Relaxed structures from a DFT study of Mg on Ga's site next to N on As's site in GaAs (F-43m)

They can include metastable forms, forms that only their symmetry keeps from distorting, and reference structures, such as a clean host or a free molecule. Many lattices were held, and may come from another functional. Learned potentials proposed many of the starting structures, and made any amorphous part.

A supercell with the defect (107 As, 107 Ga, 1 Mg and 1 N atoms, charge -1), relaxed in r2SCAN:
216
Lattice="0 0 -17.0037 17.0042 0 0 0 -17.0043 0" pbc="T T T"
Ga 5.669 -16.992 -16.992
Ga 2.846 -14.169 -16.992
As 1.411 -4.161 -15.687
As 15.676 -1.421 -15.687
As 1.432 -15.632 -15.632
As 7.091 -15.582 -15.582
As 12.766 -15.599 -15.599
As 9.923 -12.756 -15.59
As 15.595 -12.764 -15.597
As 4.256 -12.747 -15.582
As 1.417 -9.917 -15.591
As 7.082 -9.914 -15.59
As 12.757 -9.921 -15.591
As 4.238 -7.071 -15.6
As 9.917 -7.081 -15.591
As 15.59 -7.089 -15.579
As 7.073 -4.243 -15.598
As 12.748 -4.248 -15.579
As 4.207 -1.401 -15.631
As 9.921 -1.417 -15.59
Ga 2.846 -16.993 -14.169
Ga 0.004 -14.207 -14.206
Ga 5.671 -14.167 -14.167
Ga 11.348 -14.179 -14.178
Ga 2.831 -11.334 -14.173
Ga 8.504 -11.334 -14.174
Ga 14.176 -11.344 -14.178
Ga 0 -8.501 -14.17
Ga 5.659 -8.49 -14.179
Ga 11.336 -8.502 -14.175
Ga 8.494 -5.662 -14.178
Ga 14.17 -5.669 -14.173
Ga 2.819 -5.604 -14.237
Ga 5.632 -2.83 -14.206
Ga 11.337 -2.833 -14.169
Ga 17.002 -2.836 -14.195
Ga 8.504 -0.003 -14.172
Ga 14.234 -0.014 -14.237
As 9.924 -15.59 -12.755
As 15.595 -15.598 -12.765
As 1.416 -12.775 -12.775
As 7.087 -12.751 -12.751
As 12.756 -12.757 -12.756
As 4.248 -9.914 -12.756
As 9.919 -9.919 -12.754
As 15.59 -9.924 -12.755
As 1.421 -7.051 -12.787
As 7.081 -7.082 -12.757
As 12.752 -7.086 -12.753
As 4.24 -4.243 -12.765
As 9.914 -4.248 -12.755
As 15.59 -4.248 -12.76
As 1.417 -1.417 -12.764
As 7.064 -1.418 -12.774
As 12.787 -1.412 -12.787
As 4.256 -15.582 -12.747
Ga 2.829 -8.485 -11.351
Ga 2.831 -14.173 -11.334
Ga 8.504 -14.174 -11.334
Ga 14.176 -14.179 -11.343
Ga 0.004 -11.348 -11.347
Ga 5.664 -11.334 -11.334
Ga 11.339 -11.339 -11.338
Ga 8.5 -8.5 -11.338
Ga 14.173 -8.503 -11.337
Ga 0.003 -5.662 -11.342
Ga 5.66 -5.662 -11.344
Ga 11.336 -5.665 -11.337
Ga 2.828 -2.828 -11.339
Ga 8.491 -2.83 -11.347
Ga 14.176 -2.832 -11.342
Ga 0.006 -0.007 -11.338
Ga 5.666 -0.003 -11.334
Ga 11.354 -0.006 -11.35
As 1.417 -15.591 -9.917
As 7.083 -15.59 -9.915
As 12.757 -15.591 -9.92
As 4.248 -12.756 -9.915
As 9.92 -12.755 -9.918
As 15.591 -12.756 -9.924
As 1.419 -9.923 -9.924
As 7.084 -9.919 -9.919
As 12.754 -9.92 -9.919
As 4.247 -7.081 -9.921
As 9.919 -7.084 -9.92
As 15.59 -7.083 -9.921
As 1.416 -4.248 -9.918
As 7.083 -4.248 -9.924
As 12.755 -4.248 -9.921
As 4.248 -1.417 -9.917
As 9.915 -1.415 -9.923
As 15.59 -1.418 -9.917
Ga 0.001 -14.171 -8.5
Ga 5.66 -14.179 -8.491
Ga 11.337 -14.176 -8.501
Ga 2.83 -11.351 -8.485
Ga 8.5 -11.339 -8.5
Ga 14.173 -11.338 -8.503
Ga 0.005 -8.499 -8.499
Ga 5.663 -8.502 -8.502
Ga 11.338 -8.5 -8.5
Ga 2.832 -5.665 -8.495
Ga 8.501 -5.665 -8.503
Ga 14.179 -5.66 -8.495
Ga 0.005 -2.83 -8.487
Ga 5.669 -2.833 -8.501
Ga 11.34 -2.829 -8.498
Ga 2.819 -0.015 -8.488
Ga 8.488 -0.006 -8.485
Ga 14.175 -0.003 -8.494
As 4.24 -15.599 -7.072
As 9.918 -15.591 -7.081
As 15.591 -15.58 -7.089
As 1.422 -12.787 -7.052
As 7.082 -12.757 -7.082
As 12.753 -12.754 -7.085
As 4.247 -9.921 -7.082
As 9.919 -9.92 -7.084
As 15.59 -9.921 -7.084
As 1.411 -7.075 -7.076
As 7.085 -7.086 -7.086
As 12.755 -7.083 -7.083
As 4.259 -4.248 -7.09
As 9.917 -4.248 -7.083
As 15.591 -4.248 -7.074
As 1.414 -1.42 -7.063
As 7.052 -1.412 -7.051
As 12.763 -1.423 -7.075
Ga 8.495 -14.179 -5.662
Ga 14.171 -14.174 -5.668
Ga 0.003 -11.343 -5.662
Ga 5.66 -11.344 -5.662
Ga 11.336 -11.338 -5.665
Ga 2.832 -8.495 -5.665
Ga 8.501 -8.503 -5.665
Ga 14.179 -8.495 -5.66
Ga 5.666 -5.669 -5.668
Ga 11.343 -5.66 -5.66
Ga 8.497 -2.832 -5.662
Ga 11.344 -0.003 -5.664
Ga 2.821 -14.237 -5.605
Ga 0.026 -5.629 -5.629
Ga 2.826 -2.877 -5.647
Ga 14.21 -2.81 -5.628
Ga 5.601 -0.014 -5.604
Ga 16.962 -0.011 -5.645
As 1.414 -15.686 -4.162
As 7.073 -15.598 -4.244
As 12.749 -15.58 -4.247
As 4.241 -12.764 -4.244
As 9.915 -12.756 -4.248
As 15.591 -12.76 -4.248
As 1.416 -9.917 -4.249
As 7.083 -9.924 -4.248
As 12.755 -9.921 -4.248
As 4.258 -7.089 -4.248
As 9.917 -7.083 -4.248
As 15.59 -7.073 -4.248
As 1.406 -4.206 -4.21
As 7.078 -4.248 -4.248
As 12.764 -4.248 -4.248
As 4.152 -1.421 -4.161
As 9.921 -1.418 -4.248
As 15.631 -1.43 -4.207
Ga 2.824 -5.646 -2.878
Ga 14.193 -0.011 -2.876
Ga 5.632 -14.207 -2.831
Ga 11.338 -14.171 -2.833
Ga 17.002 -14.198 -2.836
Ga 2.827 -11.339 -2.828
Ga 8.491 -11.348 -2.831
Ga 14.176 -11.343 -2.831
Ga 0.004 -8.488 -2.831
Ga 5.668 -8.501 -2.834
Ga 11.339 -8.499 -2.829
Ga 8.496 -5.663 -2.832
Ga 14.209 -5.629 -2.809
Ga 5.642 -2.836 -2.837
Ga 11.351 -2.831 -2.83
Ga 8.5 -0.007 -2.828
Ga 2.651 -0.183 -2.552
Mg 0.309 -2.528 -2.525
As 15.676 -15.685 -1.42
As 4.207 -15.631 -1.402
As 9.921 -15.591 -1.417
As 1.417 -12.764 -1.417
As 7.064 -12.774 -1.418
As 12.786 -12.787 -1.412
As 4.247 -9.916 -1.417
As 9.915 -9.923 -1.415
As 15.59 -9.917 -1.418
As 1.413 -7.062 -1.422
As 7.051 -7.051 -1.413
As 12.762 -7.075 -1.423
As 4.151 -4.161 -1.423
As 9.92 -4.248 -1.418
As 15.628 -4.207 -1.428
As 7.074 -1.417 -1.417
As 12.775 -1.42 -1.42
N 1.53 -1.303 -1.304
Ga 2.651 -2.553 -0.183
Ga 0.281 -0.183 -0.183
Ga 8.504 -14.173 -0.003
Ga 14.234 -14.237 -0.013
Ga 11.353 -11.351 -0.005
Ga 0.006 -11.339 -0.007
Ga 5.665 -11.334 -0.004
Ga 2.818 -8.488 -0.016
Ga 8.487 -8.485 -0.005
Ga 14.174 -8.495 -0.002
Ga 11.343 -5.665 -0.002
Ga 5.601 -5.604 -0.015
Ga 16.96 -5.646 -0.011
Ga 14.191 -2.877 -0.009
Ga 8.499 -2.829 -0.007
Ga 11.35 -0.015 -0.015
